DFT results

| crystal | space group | system | theory | result |
|---|---|---|---|---|
| Pd2Co3Ni2 | R3m | -3% biaxial strain parallel to (11-20), zero out-of-plane strain | DFT (PBEsol) | mean nearest-neighbour (NN) spacing 2.409 Å; d_min(Co–first shell) 2.352 Å; first-shell Co bond distance (max.) 2.572 Å |
| NdAuIn3 | I4mm | - | hybrid DFT (HSE06) | calculated energy band gap 0.00 eV |